Calculated properties

| compound | space group | theory | total magnetic moment per atom [Bohr magnetons per atom] |
|---|---|---|---|
| orthorhombic N3 Th2 V1 | Immm | r2SCAN | 0.00 |